Calculated properties

| compound | case | method | remark | calculated gap between the highest occupied and lowest unoccupied levels of the thin slab before reaction, including surface states [eV] | vacuum-referenced highest occupied eigenvalue of the slab prior to the step [eV] | energy of the lowest unoccupied state of the initial slab, referenced to vacuum [eV] |
|---|---|---|---|---|---|---|
| a-SiO2 with 4.1 F atoms/nm² | etch step (*O)2SiF2 + H(g) → (*O)SiF2• + *OH (H• breaking the Si-O back bond, from the O side), initial bonds (Å) of one Si at the site: F 1.56, F 1.58, O 1.60, O 1.61, bond broken: 1.61 Å, cell area: 1.45 nm² | HSE06-D3(BJ)//r2SCAN+rVV10 | one edge is a state of the slab's back; one patch of a glass that a learned potential made; one site of one small amorphous model; the surface is metastable, as it has a lower form | 7.63 | -9.82 | -2.19 |